Ca4HfZr3S12 (space group Pm) / r2SCAN (remark: doubtful: it includes the strain energy of another functional's geometry) / energy of mixing from CaZrS3 and CaHfS3 in the Pnma structure: 0.097 meV/atom